HfO2 in P42/nmc, Co on Hf's site by r2SCAN (remark: this charge state isn't settled) -> distance from the Co atom to its nearest neighbour, O (charge +7) 1.74 Å, displacement of the Co atom from the lattice site (charge +7) 0.37 Å, distance from the Co atom to its nearest neighbour, O (charge +6) 1.72 Å, displacement of the Co atom from the lattice site (charge +6) 0.57 Å, distance from the Co atom to its nearest neighbour, O (charge +4) 1.81 Å, displacement of the Co atom from the lattice site (charge +4) 0.44 Å